PBE0 gives CdMgSeTe in R3m a volume per atom of 30.7 Å³ per atom.
PET-OMat-S (machine-learned potential) gives Cu7Cd in Fm-3m (+1.5% uniaxial strain along [001]) a volume per atom of 13.0 Å³ per atom.